Simulation summary

1. hafnium oxide (HfO$_2$) (Pca2$_1$), complex of a vacancy on the O sublattice and a Si-on-Hf substitution (VO–SiHf), charge +1, spin 1/2, on the O site with 4 Hf at a mean 2.18 Å, about C1 symmetry, nucleus: O with 4 Hf at 2.12 to 2.32 Å, 4.11 Å from the atom with the most spin: PBEsol on HSE06 geometries (remark: the electron may be partly the host's own) Fermi contact hyperfine coupling a$_{iso}$ of ¹⁷O -4.96 MHz, anisotropic ¹⁷O hyperfine coupling constant b (A∥ = a + 2b) -2.49 MHz, net spin within the atom's Voronoi cell 0.045 electrons
2. wurtzite gallium nitride (P6$_3$mc), complex of a Sn-on-Ga substitution and a Mn-on-Ga substitution (SnGa–MnGa), net spin moment: 4 μB for charge +1, 5 μB for charge 0: r2SCAN + one-dimensional multiphonon theory with HSE06 coupling (remark: from an extrapolated curve; such values missed their lab check badly, and real capture can be far faster) hole capture cross section by direct multiphonon emission at room temperature for the defect in charge state 0 1.6e-16 cm²
3. amorphous oxide of Ga and Zn in the atomic ratio 1:5, O atom (bonded to 1 Ga and 3 Zn; 3.22 Å from the defect) at an O vacancy holding one H (charge +1; as H on metal; the missing O was bonded to 4 Zn; nearest metals Zn at 1.9 Å, Zn at 2.0 Å, Zn at 2.0 Å, Zn at 2.4 Å and Zn at 3.1 Å): DFT-r2SCAN (remark: such values missed their lab check; a learned potential made the glass) nuclear quadrupole coupling constant C_Q of ¹⁷O 3.22 MHz, η$_Q$ 0.15
4. a-In–Ga–Zn–O with cation ratio In:Ga:Zn = 2:3:1, O atom (bonded to 1 In, 1 Ga and 1 Zn; 3.67 Å from the defect) at interstitial H (charge +1; as a hydroxyl; nearest metals Ga at 2.5 Å, In at 2.6 Å, In at 2.8 Å, In at 2.8 Å and In at 3.1 Å): LAK on r2SCAN geometries (remark: such values missed their lab check; a learned potential made the glass) nuclear quadrupole coupling constant C_Q of ¹⁷O 3.77 MHz